Crystal & Space group & Theory & Remark & Heat of formation [eV atom⁻¹] & experimental value \\
\hline
Gd$_{12}$Co$_4$GaAl & Immm, #71 & PBE+U & - & -0.2 & - \\
A15 Ta$_3$Sb & - & PET-OMAD-S (machine-learned potential) & - & -0.1 & - \\
BaCaTi2O6 & Cm & DFT-r2SCAN & - & -3.4 & - \\
Ti$_3$V$_3$Al$_2$C$_4$ & P$\bar{3}$m1, #164 & LAK & doubtful: it includes the strain energy of another functional's geometry & -0.7 & - \\
Pt2GeSi & Pmc21 & DFT-PBE & - & -0.5 & - \\
RuSTe & Cm & DFT-PBE & doubtful: it includes the strain energy of another functional's geometry & -0.2 & - \\
Ni$_3$SO$_6$ & R3, #146 & DFT-PBE & not the ground state & -0.6 & - \\
Zn3P2O8 & C2/c & vdW-DF2 & doubtful: it includes the strain energy of another functional's geometry & -2.0 & Zn3P2O8 (phase not stated): formation enthalpy = -2892 kJ/mol (298 K) \\
ordered In$_{0.75}$Ga$_{0.25}$P & I$\bar{4}$3m, #217 & DFT (LDA) & doubtful: it includes the strain energy of another functional's geometry & 0.1 & - \\
ScBi2BO6 & R3 & LAK & doubtful: it includes the strain energy of another functional's geometry & -2.2 & - \\
PdS2 & P63/mmc & PET-MAD-S 1.6 (machine-learned potential) & doubtful: it includes the strain energy of another functional's geometry & 0.1 & PdS2 (Pbca): formation enthalpy = -81.2 kJ/mol, or -0.281 eV/atom (298 K) \\
BaSrTi2O6 & Pm & DFT-PBE & - & -3.1 & - \\
Zr$_6$FeTeS & P$\bar{6}$, #174 & PET-OMat-S (machine-learned potential) & - & -0.6 & - \\
BaPd$_2$As$_2$ & P4/mmm, #123 & DFT-PBEsol & - & -0.8 & - \\
CoCu & P$\bar{6}$m2, #187 & DFT-PBEsol & doubtful: it includes the strain energy of another functional's geometry & 0.2 & - \\
Pb$_3$SnO$_4$ & Imma, #74 & SevenNet-l3i5 (machine-learned potential) & doubtful: it includes the strain energy of another functional's geometry & -1.2 & - \\